First-principles data

crystal & symmetry & method & Ta–H nearest-neighbor distance [angstrom] & H–Te nearest-neighbor distance [angstrom] & Ta–Te nearest-neighbor distance [angstrom] \\
\hline
TaHTe₂ & R3m & r²SCAN+rVV10 & 2.08 & 2.83 & 2.83 \\